Compound  Theory  Remark  Thermochemical threshold Eth(0 K) [eV]
gas-phase dissociative ionization e⁻ + MoCp2(NH2)2 → MoCp(NH2)2⁺ + Cp + 2 e⁻  PBE0-D3(BJ)//ωB97X-D3(BJ)  not checked against measurements; a ground state's spin is unsure  8.13
gas-phase CF3⁺ formation via e⁻ + BH2(CF3) → BH2 + CF3⁺ + 2e⁻  B2GP-PLYP-D3(BJ)//ωB97X-D3(BJ)  not checked against measurements  13.38
electron-induced heterolytic cleavage InCl2(OH2) → InCl(OH2)⁺ + Cl⁻ in the gas phase  ωB97M-V//ωB97X-D3(BJ)  not checked against measurements  7.12
gas-phase dissociative electron attachment e⁻ + AsH(OMe) → AsH + OCH3⁻  CCSD(T)//ωB97X-D3(BJ)  not checked against measurements  1.25
gas-phase dissociative ionization e⁻ + SnH3Me → SnH3 + CH3⁺ + 2 e⁻  r2SCAN-D4//ωB97X-D3(BJ)  not checked against measurements  12.81
the gas-phase dissociative electron attachment e⁻ + TiCpMe2 → TiMe2⁻ + Cp  CCSD(T)//ωB97X-D3(BJ)  not checked against measurements  3.80
the gas-phase dissociative ionization e⁻ + Mo(NtBu)H → MoH + NtBu⁺ (rearranged) + 2 e⁻  ωB97M-V//ωB97X-D3(BJ)  not checked against measurements; unsure, as CCSD(T) disagrees  9.98
the gas-phase dissociative ionization e⁻ + BCl2(AsH3) → BCl(AsH3) + Cl⁺ + 2 e⁻  B2GP-PLYP-D3(BJ)//ωB97X-D3(BJ)  not checked against measurements; a ligand is only loosely held, with no true bond  16.79
electron-impact dissociative attachment of SiH3 gas forming SiH2 and H⁻  PBE0-D3(BJ)//ωB97X-D3(BJ)  not checked against measurements  2.45
gas-phase dissociative ionization e⁻ + InMeI → InI⁺ + CH3 + 2 e⁻  r2SCAN-D4//ωB97X-D3(BJ)  not checked against measurements  9.36
gas-phase dissociative electron attachment e⁻ + Al(nPr)Cl2 → Al(nPr)Cl⁻ + Cl  r2SCAN-D4//ωB97X-D3(BJ)  not checked against measurements  3.69
gas-phase dissociative ionization e⁻ + YMeCl2 → YMeCl + Cl⁺ + 2 e⁻  PBE0-D3(BJ)//ωB97X-D3(BJ)  not checked against measurements  18.23